(1 0 0)-oriented Mn6AlGe surface (P4/mmm); r²SCAN; specific surface energy: 1.79 J/m^2
Ca5VP4 (P1); r²SCAN; volumetric mass density: 2.55 g/cc; E_hull (compound itself excluded from the hull): 153 meV per atom; cohesive energy of the solid: 3.98 eV atom⁻¹
V9Cr3Ni4 (P42/mmc); r²SCAN; magnetization M: 0.00 μB per atom
Fe7Si (Pm-3), double counting: fixed, bands: pbesol, kelvin: 600; PBEsol+DMFT at 600 K with a fixed double counting; share of the density of states projected onto magnetic ions at the poorer gap edge in dynamical mean-field theory (0 if there is no gap or a wide band sets it): 0.00 %; mean persistent Fe moment (DMFT): 1.54 μ_B